With DFT-PBEsol, we obtain for Nb3Al2Mo3 (Immm) a bulk modulus of 196 GPa.
With DFT-PBEsol, we obtain for Pd2InPb3 (Fmm2) a bulk modulus of 81 GPa.
With PET-OMat-S (machine-learned potential), we obtain for VPd5 (Cmmm) a bulk modulus of 173 GPa.
With GFN1-xTB (tight binding), we obtain for hexagonal diamond elemental silicon (P6_3/mmc) a bulk modulus of 83 GPa. As measured, Si (Fd-3m) has a bulk modulus of 98 GPa (isothermal).